Simulation summary

When ScZr2P (space group Cmcm) is calculated with r²SCAN, the (ρλ)_max (worst transport axis) is 58.3 ×10⁻¹⁶ Ω m². When Fe3ZnC (space group R-3m) is calculated with r²SCAN, the (ρλ)_max (worst transport axis) is 22.1 ×10⁻¹⁶ Ω m². We ran r2SCAN+U on MnZrV2O6 (space group P1) and found that its average QTAIM charge of Mn is 1.54 e, its average QTAIM charge of Zr is 2.62 e, its average QTAIM charge of V is 1.95 e and its average QTAIM charge of O is -1.34 e. When La2HfRh3As4 (space group P-4m2) is calculated with r²SCAN, the per-atom electron population of the occupied La(5d) states is 2.1, the barycentre of the filled part of the La 5d band referenced to the Fermi energy is -2.86 eV, the per-atom electron population of the occupied La(4f) states is 0.2, the barycentre of the filled part of the La 4f band referenced to the Fermi energy is -1.84 eV, the per-atom electron population of the occupied Hf(5d) states is 3.0 and the barycentre of the filled part of the Hf 5d band referenced to the Fermi energy is -2.64 eV. We ran r²SCAN on GdCoC (space group P42/mmc) and found that its d ln M/d ln V is 0.30 and its inverse volume compressibility is 128 GPa. We ran r²SCAN on K2TcO4 (space group C2/m) and found that its computed energy band gap is 0.5 eV. We ran r²SCAN on Y3Rh (space group Pnma) and found that its on-site magnetic moment m_Rh is 0.05 μ_B. When Fe5Co3 (space group Pmmm) is calculated with r²SCAN, the B0 is 200 GPa. We ran r²SCAN on Pd8Al2Sb (space group C2/m) and found that its N(EF) is 0.37 per eV per atom. When C4H16B10 (space group C2/c) is calculated with r2SCAN+rVV10, the slope of Eg versus pressure is -167 meV/GPa, the computed bandgap volume deformation potential αV is 1.78 eV, the computed V(∂Eg^dir/∂V) is 1.78 eV and the inverse volume compressibility is 10.6 GPa. We ran r2SCAN+rVV10 on RaPb2Br6 (space group P-31m) and found that its VB1–VB2 splitting is 0.16 eV. When FrAmPo2 (space group R-3m) is calculated with r2SCAN+rVV10, the ωp is 1.66 eV, the Fermi-surface rms average of vF is 2.23 ×10⁵ m/s, the electrical resistivity times electron MFP is 46.6 ×10⁻¹⁶ Ω m², the lowest Drude plasma frequency is 0.14 eV, the largest principal plasma frequency is 2.04 eV and the best-axis ρλ is 31.3 ×10⁻¹⁶ Ω m². When KPbFe2Br8 (space group C2/m) is calculated with r2SCAN+U+rVV10, the energy above the ground-state hull is 95 meV atom⁻¹, the D_calc is 4.05 g/cc and the spin-orbit-corrected formation energy per atom is -0.916 eV atom⁻¹. We ran r2SCAN+U on Fe2OF3 (space group Pmn21) and found that its distance between the nearest iron and oxygen atoms is 1.87 angstrom and its distance between the nearest iron and fluorine atoms is 1.97 angstrom. We ran r²SCAN on Mn3Zn22 (space group C2/m) and found that its V/N is 14 Å³ per atom. We ran r²SCAN on Sc8CTe4S3 (space group R-3m) and found that its position of the reflectivity dip is 470 nm and its dip reflectance is 27 %.